{"formula": "H⁻ formation from gas-phase AlHI2⁻ by neutral loss of AlI2", "xc": "ωB97M-V//ωB97X-D3(BJ)", "remark": "not checked against measurements", "dissociation energy at 0 K [eV]": 3.93}
{"formula": "unimolecular decomposition VOBr⁻ → Br + VO⁻ in vacuum", "xc": "ωB97M-V//ωB97X-D3(BJ)", "remark": "not checked against measurements", "dissociation energy at 0 K [eV]": 4.44}
{"formula": "the gas-phase dissociation IrCp(CO)(OH2)⁺ → IrCp(OH2)⁺ + CO", "xc": "ωB97M-V//ωB97X-D3(BJ)", "remark": "not checked against measurements; far from the other functionals", "dissociation energy at 0 K [eV]": 2.21}
{"formula": "gas-phase dissociation SnMe3Cl⁺ → SnMe3⁺ + Cl", "xc": "ωB97M-V//ωB97X-D3(BJ)", "remark": "not checked against measurements", "dissociation energy at 0 K [eV]": 1.43}
{"formula": "fragmentation of gaseous WF(OH)⁺ to W(OH)⁺ and a neutral F atom", "xc": "ωB97M-V//ωB97X-D3(BJ)", "remark": "not checked against measurements", "dissociation energy at 0 K [eV]": 6.03}
{"formula": "gas-phase AsH3 elimination from BCl2(AsH3)⁻ yielding BCl2⁻", "xc": "ωB97M-V//ωB97X-D3(BJ)", "remark": "not checked against measurements", "dissociation energy at 0 K [eV]": 0.22}
{"formula": "the gas-phase dissociation GaMe2(vinyl)⁻ → GaMe(vinyl)⁻ + CH3", "xc": "ωB97M-V//ωB97X-D3(BJ)", "remark": "not checked against measurements; the ion is at best metastable", "dissociation energy at 0 K [eV]": 2.05}
{"formula": "fragmentation of gaseous CH2FCHF⁺ to C2H3F⁺ and a neutral F atom", "case": "parent molecule: 1,2-difluoroethyl radical", "xc": "ωB97M-V//ωB97X-D3(BJ)", "remark": "not checked against measurements", "dissociation energy at 0 K [eV]": 3.66}
{"formula": "gas-phase dissociation Me2NNH2⁺ → CH3N(CH2)NH2⁺ + H", "case": "parent molecule: 1,1-dimethylhydrazine", "xc": "ωB97M-V//ωB97X-D3(BJ)", "remark": "not checked against measurements", "dissociation energy at 0 K [eV]": 2.33}
{"formula": "Cl⁻ formation from gas-phase SiOCl2⁻ by neutral loss of SiOCl", "xc": "ωB97M-V//ωB97X-D3(BJ)", "remark": "not checked against measurements", "dissociation energy at 0 K [eV]": 2.51}
{"formula": "the gas-phase dissociation Ta(CH2Ph)Cl4⁻ → TaCl4⁻ + CH2Ph", "xc": "ωB97M-V//ωB97X-D3(BJ)", "remark": "not checked against measurements; a ground state's spin is unsure", "dissociation energy at 0 K [eV]": 2.43}
{"formula": "cleavage of free WSF4⁺ into WF4 and S with the charge retained on the S fragment", "xc": "ωB97M-V//ωB97X-D3(BJ)", "remark": "not checked against measurements", "dissociation energy at 0 K [eV]": 3.99}
{"formula": "gas-phase dissociation AlMe2Ph⁻ → AlMe2⁻ + Ph", "xc": "ωB97M-V//ωB97X-D3(BJ)", "remark": "not checked against measurements", "dissociation energy at 0 K [eV]": 3.22}
{"formula": "gas-phase dissociation CH2FCN⁻ (much stretched) → CH2F + CN⁻", "case": "parent molecule: fluoroacetonitrile", "xc": "ωB97M-V//ωB97X-D3(BJ)", "remark": "not checked against measurements", "dissociation energy at 0 K [eV]": 1.06}
{"formula": "reaction Rh(CO)(NH3)⁺(g) → Rh(CO)(g) + NH3⁺(g)", "xc": "ωB97M-V//ωB97X-D3(BJ)", "remark": "not checked against measurements; a ground state's spin is unsure", "dissociation energy at 0 K [eV]": 4.60}
{"formula": "the gas-phase dissociation Ru(CO)3(PMe3)⁺ → Ru(CO)3 + PMe3⁺", "xc": "ωB97M-V//ωB97X-D3(BJ)", "remark": "not checked against measurements", "dissociation energy at 0 K [eV]": 3.59}
{"formula": "fragmentation of gaseous GeH2(OH)2⁺ to GeH(OH)2⁺ and a neutral H atom", "xc": "ωB97M-V//ωB97X-D3(BJ)", "remark": "not checked against measurements", "dissociation energy at 0 K [eV]": 0.34}
{"formula": "gas-phase AsH3 elimination from SnH2(AsH3)⁻ yielding SnH2⁻", "xc": "ωB97M-V//ωB97X-D3(BJ)", "remark": "not checked against measurements", "dissociation energy at 0 K [eV]": 0.10}
{"formula": "gas-phase dissociation IrCp(CO)(SMe2)⁺ → Ir(CO)(SMe2) + Cp⁺", "xc": "ωB97M-V//ωB97X-D3(BJ)", "remark": "not checked against measurements", "dissociation energy at 0 K [eV]": 5.57}
{"formula": "gas-phase dissociation Si(OH)2(OMe)⁻ → Si(OH)(OMe) + OH⁻", "xc": "ωB97M-V//ωB97X-D3(BJ)", "remark": "not checked against measurements", "dissociation energy at 0 K [eV]": 2.98}
{"formula": "gas-phase dissociation GeCl(OEt)⁺ → GeCl + OEt⁺ (rearranged)", "xc": "ωB97M-V//ωB97X-D3(BJ)", "remark": "not checked against measurements", "dissociation energy at 0 K [eV]": 0.59}
{"formula": "gas-phase dissociation RuCpH(CO)⁺ → RuCpH + CO⁺", "xc": "ωB97M-V//ωB97X-D3(BJ)", "remark": "not checked against measurements", "dissociation energy at 0 K [eV]": 8.94}
{"formula": "the gas-phase dissociation [(LiBr)2]⁺ → LiBr⁺ + LiBr", "xc": "ωB97M-V//ωB97X-D3(BJ)", "remark": "not checked against measurements", "dissociation energy at 0 K [eV]": 2.07}
{"formula": "gas-phase fragmentation of the rearranged HSO2⁺ cation to SO2⁺ and atomic hydrogen", "xc": "ωB97M-V//ωB97X-D3(BJ)", "remark": "not checked against measurements", "dissociation energy at 0 K [eV]": 5.30}
{"formula": "fragmentation of gaseous TaF3(OH)⁺ to TaF2(OH)⁺ and a neutral F atom", "xc": "ωB97M-V//ωB97X-D3(BJ)", "remark": "not checked against measurements", "dissociation energy at 0 K [eV]": 6.24}
{"formula": "gas-phase dissociation InMe(tBu)⁻ → In(tBu) + CH3⁻", "xc": "ωB97M-V//ωB97X-D3(BJ)", "remark": "not checked against measurements", "dissociation energy at 0 K [eV]": 2.51}
{"formula": "the gas-phase dissociation InH2(OH2)⁺ → InH(OH2)⁺ + H", "xc": "ωB97M-V//ωB97X-D3(BJ)", "remark": "not checked against measurements", "dissociation energy at 0 K [eV]": 3.00}
{"formula": "gas-phase dissociation GeMe(OMe)⁺ → GeMe + OCH3⁺ (rearranged)", "xc": "ωB97M-V//ωB97X-D3(BJ)", "remark": "not checked against measurements", "dissociation energy at 0 K [eV]": 2.74}
{"formula": "F⁻ formation from gas-phase GeF3(NH2)⁻ by neutral loss of GeF2(NH2)", "xc": "ωB97M-V//ωB97X-D3(BJ)", "remark": "not checked against measurements", "dissociation energy at 0 K [eV]": 2.76}
{"formula": "gas-phase SiCl3 elimination from Ti(SiCl3)Cl3⁻ yielding TiCl3⁻", "xc": "ωB97M-V//ωB97X-D3(BJ)", "remark": "not checked against measurements", "dissociation energy at 0 K [eV]": 2.90}
{"formula": "gas-phase dissociation HfCl3(NEtMe)⁻ → HfCl3 + NEtMe⁻", "xc": "ωB97M-V//ωB97X-D3(BJ)", "remark": "not checked against measurements", "dissociation energy at 0 K [eV]": 4.25}
{"formula": "fragmentation of gaseous TaOF⁺ to TaO⁺ and a neutral F atom", "xc": "ωB97M-V//ωB97X-D3(BJ)", "remark": "not checked against measurements", "dissociation energy at 0 K [eV]": 5.75}